Simulation summary

According to r²SCAN+rVV10, monoclinic CdF6GeHg2 (C2/m) has a formation energy of -2.04 eV/atom.
At the r2SCAN level, Nb5Rh6Sn (Cmmm) shows a formation energy of -0.45 eV/atom.
According to r2SCAN, tetragonal In5LaSr4 (P4/mmm) has a formation energy of -0.56 eV/atom.
According to r²SCAN+U, triclinic Fe2Mn3O24P6W (P1) has a formation energy of -2.25 eV/atom.
According to r2SCAN, tetragonal O7Rb2SrTa2 (I4/mmm) has a formation energy of -2.98 eV/atom.
At the r2SCAN level, orthorhombic As6Ca5Si2 (Pbam) shows a formation energy of -1.03 eV/atom.
According to r2SCAN, monoclinic O6RhSr2Zn (P2_1/c) has a formation energy of -1.90 eV/atom.
According to r²SCAN+rVV10, monoclinic Ga2I8Rb (C2/m) has a formation energy of -0.64 eV/atom.
At the r2SCAN level, ScZrP2 (R-3m) shows a formation energy of -1.63 eV/atom.
In the lab, ZnTe (F-43m) shows a formation enthalpy of -28.1 kcal/mol (298 K). According to r²SCAN+rVV10, hexagonal zinc telluride (P6_3mc) has a formation energy of -0.53 eV/atom.
At the r2SCAN level, cubic Ca12SrZn6 (Im-3) shows a formation energy of -0.11 eV/atom.
According to r2SCAN, tetragonal DyIn2Ni9 (P4/mbm) has a formation energy of -0.22 eV/atom.
At the r²SCAN+rVV10 level, C14H18ClNO3 (P-1) shows a formation energy of -0.25 eV/atom.
At the r²SCAN+rVV10 level, monoclinic AlCl6Gd (C2) shows a formation energy of -2.22 eV/atom.
According to r2SCAN, La2Fe4Sb5 (Cm) has a formation energy of -0.47 eV/atom.
At the r²SCAN+rVV10 level, Cs2SnSeS2 (C2/m) shows a formation energy of -1.15 eV/atom.
According to r²SCAN+rVV10, Cs4RbTlBi2 (P-6m2) has a formation energy of -0.41 eV/atom.
Experimentally, CuMoO4 (P-1) has a formation enthalpy of -225 kcal/mol, or -1.63 eV/atom (298 K). At the r2SCAN level, monoclinic copper molybdate (P2_1/c) shows a formation energy of -1.65 eV/atom.
According to r2SCAN, Ag8AuZn2 (C2/m) has a formation energy of -0.04 eV/atom.
At the r²SCAN+rVV10 level, rhombohedral Bi3Sb (R3m) shows a formation energy of 0.00 eV/atom.
According to r2SCAN, tetragonal Mn4Ti5W (P4/mmm) has a formation energy of -0.07 eV/atom.
At the r2SCAN level, monoclinic CaGa2GeO6 (C2/c) shows a formation energy of -2.25 eV/atom.
At the r2SCAN level, rhombohedral Al13Mg16 (R3m) shows a formation energy of -0.01 eV/atom.
According to r2SCAN, hexagonal SnTbZn (P6_3/mmc) has a formation energy of -0.70 eV/atom.
According to r2SCAN, orthorhombic IrNbV2 (Ama2) has a formation energy of -0.48 eV/atom.
At the r2SCAN level, orthorhombic Ba2SiZn3 (Fmmm) shows a formation energy of -0.32 eV/atom.
According to r2SCAN, orthorhombic Sc2Sn (Cmcm) has a formation energy of -0.58 eV/atom.
At the r2SCAN level, rhombohedral Co3MnSi4 (R3) shows a formation energy of -0.41 eV/atom.
At the r2SCAN level, GdYCu2O4 (P-3m1) shows a formation energy of -2.54 eV/atom.
According to r2SCAN, hcp Ni (P63/mmc) has a formation energy of 0.05 eV/atom.
According to r²SCAN+U, monoclinic Br6CeNa3 (C2) has a formation energy of -1.97 eV/atom.
At the r2SCAN level, ZrCr3 (R-3m) shows a formation energy of 0.23 eV/atom.